First-principles data

When BiHgAs [C2/m, monoclinic] is calculated with r2SCAN+rVV10, the relative surplus of electronic states immediately below the Fermi energy over those immediately above is -26.3 % and the min(DOS just below E_F, DOS just above E_F) is 0.14 per eV per atom.